DFT results

crystal  symmetry  case  method  density of states within about 0.2 eV of the Fermi level [states/eV per atom]
(100)-oriented Sc₂ZrAl₅ surface  I4/mmm  8.2 Å film  mBEEF  0.470
Ca₄Pt₂Pd  R3̄m  -  LDA  0.323